Q: What does DFT-PBE give for InGa2P2As (space group Imm2)?
A: The mean electron effective mass is 0.04 electron masses.

Q: What does HSE06@PBE give for a (001)-oriented surface of rock salt potassium iodide (slab thickness = 7.2 Å)?
A: The calculated smallest direct gap is 4.869 eV.
In experiments on bulk KI (Fm-3m), the band gap is 6.3 eV (direct).

Q: What does SevenNet-0 (machine-learned potential) give for a (010)-oriented surface of monoclinic copper germanium selenide (Cu<sub>2</sub>GeSe<sub>3</sub>) (space group Cc) (slab thickness = 11.8 Å)?
A: The surface energy is 0.28 J/m².

Q: What does DFT (r2SCAN) give for a neutral vacancy on the Zn sublattice in rhombohedral ZnSiCl<sub>6</sub> (space group R-3) (32-site supercell)?
A: The mean outward shift of the defect site's first shell of neighbours is 0.093 Å and the largest shift of a host atom is 0.117 Å.